According to optB88-vdW//rev-vdW-DF2, acac ligand detachment from Mo(acac)3* to give Mo(acac)2* + acac* on Mo(110) with H preadsorbed at 9.1 × 10¹⁴ atoms/cm² (1.75 nm² cell, acac: acetylacetonate) (remark: the same calculation in rev-vdW-DF2 missed its lab check on clean surfaces' barriers; it binds differently on the clean surface) has a coverage-induced shift of the transition-state energy from its clean-surface value, both relative to the gas phase of 0.71 eV.

According to optB88-vdW//rev-vdW-DF2, the α-hydrogen elimination Ru(C2H5)Cp(CO)2* → Ru(CH3CH)Cp(CO)2* + H* over Ru(10-15) precovered with 8.9 NH per nm² (cell cross-section 1.69 nm^2) (remark: the same calculation in rev-vdW-DF2 missed its lab check on clean surfaces' barriers; it binds differently on the clean surface) has a coverage-induced shift of the transition-state energy from its clean-surface value, both relative to the gas phase of 1.33 eV.

According to RPBE//rev-vdW-DF2, HCOOH* decomposition into HCO* and OH* on the Ir(111) surface carrying 1.9 acac groups per nm² (1.61 nm² cell, acac: acetylacetonate) (remark: the clean surface's cell may differ in width) has a coverage-induced shift of the transition-state energy from its clean-surface value, both relative to the gas phase of -0.03 eV.